{"compound": "gas-phase dissociation AuMe(CNMe)⁺ → AuMe⁺ + CNMe", "system": "CNMe: methyl isocyanide", "method": "ωB97M-V//ωB97X-D3(BJ)", "remark": "not checked against measurements", "dissociation energy at 0 K [eV]": 2.82}